{"formula": "a single Al adatom on bare Si(100), with buckled dimers (p(2×2))", "xc": "PBEsol", "remark": "the same calculation in r2SCAN+rVV10 missed its lab check on barriers", "hopping diffusion barrier in the easiest direction [eV]": 0.474, "hopping diffusion barrier in the second easiest direction [eV]": 0.508}
{"formula": "CoSi₂(111) without adsorbates, its outer trilayer consisting of one Co plane between two Si planes", "case": "Al atom (in CH3Al; bonded to C, and to 3 Si and 3 Co of the surface) of reacted AlHMe2 (split into CH3Al (on Co and Si), H (on Co and Si) and CH3 (on Si)), coverage 0.91 × 10¹⁴ cm⁻²", "xc": "r²SCAN ΔSCF on r²SCAN+rVV10 geometries", "remark": "not checked against measurements; other products may be lower", "core-level Al 2p3/2 binding-energy shift (relative to Al bonded to H and 2 C in gaseous AlHMe2, after adding the adsorbate-free surface's work function) [eV]": -1.87, "initial-state part of the Al 2p3/2 shift (relative to Al bonded to H and 2 C in gaseous AlHMe2, after adding the adsorbate-free surface's work function) [eV]": 1.51, "final-state (screening) part of the Al 2p3/2 shift (relative to Al bonded to H and 2 C in gaseous AlHMe2, after adding the adsorbate-free surface's work function) [eV]": -3.38}
{"formula": "h-BN-like Al₀.₆₇Sc₀.₃₃N with 16.7% La substitution on the cation sublattice, layers constrained to be planar", "case": "wz (0001) in-plane lattice, ε∥ = +1%, 1 SQS, Al₂₄Sc₁₆La₈N₄₈", "xc": "HSE06 on r²SCAN+rVV10 geometries", "remark": "not checked against measurements", "energy relative to the wurtzite film [meV per formula unit]": 216.5}
{"formula": "gaseous Ir(CO)(PF3)", "case": "name: carbonyl(trifluorophosphine)iridium", "xc": "ωB97M-V//ωB97X-D3(BJ)", "remark": "not checked against measurements; unsure, as CCSD(T) disagrees", "adiabatic electron affinity [eV]": 1.92, "anion vertical detachment energy [eV]": 2.76}